First-principles data

TaNbCN (P3m1, trigonal), -3.6% equibiaxial strain in (10-10) by PET-MAD-S 1.6 (machine-learned potential) => E(ε) − E(0) 27.72 meV atom⁻¹, mean in-plane stress σ_∥ (positive = tensile) -8.179 GPa
PtZrSSe3, two-dimensional crystal, strained -0.75% along both in-plane axes by GFN1-xTB (tight binding) => E(ε) − E(0) 0.746 meV atom⁻¹, average in-plane stress σ_2D (+ tensile, − compressive) -0.424 N/m
Sr2RuNbO6 (P4/mmm, tetragonal), -0.8% equibiaxial strain in (110) by SevenNet-0 (machine-learned potential) => E(ε) − E(0) 1.336 meV atom⁻¹, mean in-plane stress σ_∥ (positive = tensile) -2.034 GPa
NbTi3O8 (C2/m, monoclinic), uniaxial strain ∥ [100]: +1.2% by MACE-MPA-0 (machine-learned potential) => E(ε) − E(0) 0.603 meV atom⁻¹, uniaxial stress σ (positive in tension) 1.468 GPa
1T-HfS2 (P-3m1), +3% biaxial strain in the (0001) plane by PBE+D3(BJ) => E(ε) − E(0) 18.98 meV atom⁻¹, mean in-plane stress σ_∥ (positive = tensile) 4.581 GPa
Ta2Nb2AsP3 (C2, monoclinic), uniaxial strain ∥ [100]: -1% by PET-OMat-S (machine-learned potential) => E(ε) − E(0) 1.727 meV atom⁻¹, uniaxial stress σ (positive in tension) -3.462 GPa
tetragonal rutile stannic oxide, uniaxial strain ∥ [100]: +1.5% by PW91 => E(ε) − E(0) 0.926 meV atom⁻¹, uniaxial stress σ (positive in tension) 1.676 GPa
Pb5SSe4 (I4/mmm), -1.5% biaxial strain in the (110) plane by MACE-MPA-0 (machine-learned potential) => E(ε) − E(0) 4.919 meV atom⁻¹, mean in-plane stress σ_∥ (positive = tensile) -1.848 GPa
potassium chloride, under biaxial strain of -3.6% in the (001) plane, other dimensions fixed by PBE (remark: doubtful) => E(ε) − E(0) 14.10 meV atom⁻¹
TbLaTe6, two-dimensional crystal, strained +1.6% along both in-plane axes by PET-OMat-S (machine-learned potential) => E(ε) − E(0) 6.404 meV atom⁻¹, average in-plane stress σ_2D (+ tensile, − compressive) 2.580 N/m
MgZn2O3 (P3m1, trigonal), under biaxial strain of -3% in the (0001) plane, other dimensions fixed by PBEsol => E(ε) − E(0) 22.23 meV atom⁻¹, mean in-plane stress σ_∥ (positive = tensile) -10.64 GPa
PtCu3As2 (P-4m2, tetragonal), strained +4.5% in shear between [001] and [110] by MACE-MPA-0 (machine-learned potential) => E(ε) − E(0) -0.265 meV atom⁻¹, shearing stress -0.259 GPa